Computed values

Q: What does DFT (r2SCAN) give for an O atom (neighbours Zn at 2.05 Å (which has 4 O), In at 2.14 Å (5 O), In at 2.17 Å (6 O), In at 2.43 Å (5 O); 2.58 Å from the defect) at an O vacancy (charge +1; the missing O was bonded to 1 In, 1 Ga and 1 Zn; nearest metals In at 1.9 Å, Zn at 2.1 Å, Ga at 2.3 Å, In at 3.0 Å and In at 3.4 Å) in glassy InGaZnO4 (remark: not checked against measurements; a learned potential made the glass; it may ionize in a larger cell; this form is never the stable one in HSE06)?
A: The isotropic ¹⁷O hyperfine coupling is -55.3 MHz, the principal ¹⁷O hyperfine value (smallest in size) is -45.7 MHz, the principal ¹⁷O hyperfine value (middle in size) is -46.1 MHz and the principal ¹⁷O hyperfine value (largest in size) is -74.1 MHz.